DFT results

| Compound | Symmetry | Functional | Result |
|---|---|---|---|
| η-Ti₃NiAl₂N | - | r²SCAN | compression modulus 177 GPa |
| triclinic Li₃FeV(PO₄)₂(OH)₂ | P1, #1 | r2SCAN+U | hole effective mass at 6 degrees from the crystallographic c direction 13 m_e |
| tetragonal Ti₃Fe₂Ga | P4/mmm, #123 | r²SCAN | worst-axis resistivity scaling figure of merit ρ0 × λ 78.8 ×10⁻¹⁶ Ω m² |
| orthorhombic Ta₃Mn | Immm, #71 | r²SCAN | imaginary dielectric function ε2 (interband only) at 3 eV 19; imaginary dielectric function ε2 (interband only) at 5 eV 14 |